Simulation summary

CaCo4O8 (R-3m) / DFT-PBE / lattice constant a: 5.648 Å / lattice constant c: 16.41 Å
GaAs (I-4m2), under +1% of biaxial strain in the (001) plane / DFT-PBE / lattice constant a: 4.119 Å / lattice constant c: 5.719 Å